an O vacancy with added 2 H near the interface of monoclinic HfO2(001) on amorphous SiO2, 2.5 Å into the monoclinic HfO2 from interface 1 by HSE06 hybrid DFT (remark: one site in one model) → net spin magnetic moment in charge state +1 1 μ_B, maximum on-site spin moment from Hirshfeld partitioning, on Hf, charge state +1 0.31 μ_B
As dangling bond (backed by one As, one Ga and one In) with added SH near the interface of Al2O3 on As-terminated In0.5Ga0.5As(001), 1.3 Å into the In0.5Ga0.5As from interface 2, the lower As-terminated (001) face of In0.5Ga0.5As against Al2O3 by HSE06 hybrid DFT (remark: one site in one model; the passivant also bonds to other atoms) → net spin magnetic moment in charge state 0 0.00 μ_B
interstitial fluorine near the interface between amorphous HfO2 and the underlying amorphous InGaZn4O7, 4.6 Å into the amorphous HfO2 from interface 1, bonded to 2 Hf at charge +1, bonded to 3 Hf at charge -1 by HSE06 hybrid DFT (remark: one site in one model) → net spin magnetic moment in charge state 0 1 μ_B, minimum bond length at the F atom (F–Hf bond), charge state 0 2.196 Å, q_IAO(F), charge state 0 -0.55 e, maximum on-site spin moment from Hirshfeld partitioning, on O, charge state 0 0.63 μ_B
a Si dangling bond (backed by two O and one Si) with added S near the interface of SiO2 on Si(001) (model 2), 0.9 Å into the amorphous SiO2 from interface 1 by HSE06 hybrid DFT (remark: one site in one model; the passivant also bonds to other atoms) → net spin magnetic moment in charge state +1 0.00 μ_B, minimum bond length at the S atom (S–O bond), charge state +1 1.754 Å, q_IAO(S), charge state +1 0.10 e
N dangling-bond site backed by two Si with H added, close to the Si3N4/polar-Al0.25Ga0.75N interfaces, 2.6 Å into the amorphous Si3N4 from interface 2, the N face, (000-1), of Al0.25Ga0.75N against Si3N4 by HSE06 hybrid DFT (remark: one site in one model) → net spin magnetic moment in charge state 0 0.00 μ_B
substitutional S on the O site near the interface of amorphous HfO2 on monolayer MoS2, 1.2 Å into the amorphous HfO2 from interface 1, at a site bonded to 3 Hf by HSE06+D3(BJ) (remark: one site in one model) → net spin magnetic moment in charge state +3 1 μ_B, minimum bond length at the S atom (S–O bond), charge state +3 1.607 Å, q_IAO(S), charge state +3 0.42 e, maximum on-site spin moment from Hirshfeld partitioning, on S, charge state +3 0.58 μ_B
N on O's site near the interface of Al2O3 on GaN(0001), 1.1 Å into the amorphous Al2O3 from interface 2, the N face, (000-1), of GaN against Al2O3, at a site bonded to 3 Al by HSE06 hybrid DFT (remark: one site in one model) → net spin magnetic moment in charge state -1 0.00 μ_B, minimum bond length at the N atom (N–Al bond), charge state -1 1.749 Å, q_IAO(N), charge state -1 -1.17 e
defect complex of N_O and H near the interface of amorphous Al2O3 on amorphous InGaZn4O7, 0.3 Å into the amorphous Al2O3 from interface 1 by HSE06 hybrid DFT (remark: one site in one model) → net spin magnetic moment in charge state +2 0.00 μ_B
N on C's site with added H near the interface of nitrided SiO2 on the polar faces of 4H-SiC, 1.4 Å into the 4H-SiC from interface 1, the Si face, (0001), of 4H-SiC against nitrided SiO2 by HSE06 hybrid DFT (remark: one site in one model) → net spin magnetic moment in charge state -1 1 μ_B, maximum on-site spin moment from Hirshfeld partitioning, on Si, charge state -1 0.38 μ_B
oxygen vacancy near the HfSiO4/Si(001) interface, 7.1 Å into the amorphous HfSiO4 from interface 1, the upper (001) face of Si against HfSiO4, at a site bonded to 2 Hf + 1 Si by HSE06 hybrid DFT (remark: one site in one model) → net spin magnetic moment in charge state +1 1 μ_B, minimum cross-vacancy Si-Hf distance, q = +1 3.35 Å, maximum on-site spin moment from Hirshfeld partitioning, on Si, charge state +1 0.47 μ_B
interstitial boron near the interface between amorphous Al2O3 and the underlying amorphous InGa3Zn2O8, 1.4 Å into the amorphous InGa3Zn2O8 from interface 2, bonded to 4 O at charge +3, bonded to 1 Ga + 2 O at charge +1 by HSE06 hybrid DFT (remark: one site in one model; the defect moves or rebonds away from this site) → net spin magnetic moment in charge state +1 0.00 μ_B, minimum bond length at the B atom (B–O bond), charge state +1 1.333 Å, q_IAO(B), charge state +1 0.24 e
As dangling bond (backed by two Ga and one As) with O in place of the As near the interface of Al2O3 on As-terminated GaAs(001), 1.2 Å into the GaAs from interface 2, the lower As-terminated (001) face of GaAs against Al2O3 by HSE06 hybrid DFT (remark: one site in one model) → net spin magnetic moment in charge state -1 1 μ_B, minimum bond length at the O atom (O–Ga bond), charge state -1 1.827 Å, q_IAO(O), charge state -1 -0.80 e, maximum on-site spin moment from Hirshfeld partitioning, on As, charge state -1 0.67 μ_B
N on O's site with added H near the interface of amorphous SiO2 on amorphous InGaZnO4 (model 2), 6.4 Å into the amorphous InGaZnO4 from interface 1 by HSE06 hybrid DFT (remark: one site in one model; its depth differs with its charge) → net spin magnetic moment in charge state +6 0.00 μ_B
isolated Ir atom dissolved in a-SiOₓ of composition x = 1.5, charge +1, mean over cells by r2SCAN meta-GGA (remark: the glass is a bond-switching model; an electronic state is unsure) → transition-state total magnetic moment for migration 0.0 μ_B, d_min(Ir–X), X = any atom, migration saddle point 2.05 Å, network deformation energy of the glass in the activated state of the diffusion hop 4.01 eV
an O vacancy near the interface of amorphous SiO2 on β-Ga2O3(010), 2.4 Å into the β-Ga2O3 from interface 1, at a site bonded to 4 Ga by HSE06 hybrid DFT (remark: one site in one model) → net spin magnetic moment in charge state +2 0.00 μ_B, closest Ga–Ga distance across the vacancy at charge +2 3.22 Å
silicon interstitial close to the SiO2/Si3N4 interface, 2.4 Å into the amorphous Si3N4 from interface 1, bonded to 2 N + 1 O + 1 Si at charge +2, bonded to 2 N + 1 Si at charge -2 by HSE06 hybrid DFT (remark: one site in one model) → net spin magnetic moment in charge state +1 1 μ_B, minimum bond length at the Si atom (Si–N bond), charge state +1 1.667 Å, q_IAO(Si), charge state +1 1.07 e, maximum on-site spin moment from Hirshfeld partitioning, on Si, charge state +1 0.51 μ_B
near-interfacial V_O (N added) in Al2O3/Ge(001), 0.4 Å into the amorphous Al2O3 from interface 1, the upper (001) face of Ge against Al2O3 by HSE06 hybrid DFT (remark: one site in one model) → net spin magnetic moment in charge state 0 1 μ_B, minimum bond length at the N atom (N–Ge bond), charge state 0 1.828 Å, q_IAO(N), charge state 0 -0.96 e, maximum on-site spin moment from Hirshfeld partitioning, on Ge, charge state 0 0.28 μ_B
an O vacancy with added H near the interface of orthorhombic Hf0.5Zr0.5O2(100) on amorphous SiO2, 1.9 Å into the amorphous SiO2 from interface 1 by HSE06 hybrid DFT (remark: one site in one model) → net spin magnetic moment in charge state -1 0.00 μ_B, minimum bond length at the H atom (H–Si bond), charge state -1 1.510 Å, q_IAO(H), charge state -1 -0.15 e
interstitial oxygen near the interface between amorphous Al2O3 and the underlying amorphous In3GaZn2O8, 2.6 Å into the amorphous In3GaZn2O8 from interface 2, bonded to 1 O + 1 Zn at charge +1, bonded to 1 Ga + 1 In + 1 Zn at charge -2 by HSE06 hybrid DFT (remark: one site in one model; its depth differs with its charge) → net spin magnetic moment in charge state -1 1 μ_B, minimum bond length at the O atom (O–Ga bond), charge state -1 1.858 Å, q_IAO(O), charge state -1 -0.94 e, maximum on-site spin moment from Hirshfeld partitioning, on O, charge state -1 0.68 μ_B
an O dangling bond (backed by one Si) with added F near the interface of SiO2 on Si0.75Ge0.25(001) strained to Si, 5.4 Å into the amorphous SiO2 from interface 1 by HSE06 hybrid DFT (remark: one site in one model; the passivant doesn't stay bonded at the defect; the defect moves or rebonds away from this site) → net spin magnetic moment in charge state -1 1 μ_B, minimum bond length at the F atom (F–Si bond), charge state -1 1.671 Å, q_IAO(F), charge state -1 -0.60 e, maximum on-site spin moment from Hirshfeld partitioning, on O, charge state -1 0.82 μ_B
O interstitial near where HfO2 meets the (0001) face of GaN, 1.0 Å into the amorphous HfO2 from interface 1, the Ga face, (0001), of GaN against HfO2, bonded to 2 Ga + 1 N at charge +2, bonded to 1 Ga + 2 Hf at charge -2 by HSE06 hybrid DFT (remark: one site in one model; the defect moves or rebonds away from this site) → net spin magnetic moment in charge state 0 0.00 μ_B, minimum bond length at the O atom (O–Ga bond), charge state 0 1.871 Å, q_IAO(O), charge state 0 -0.77 e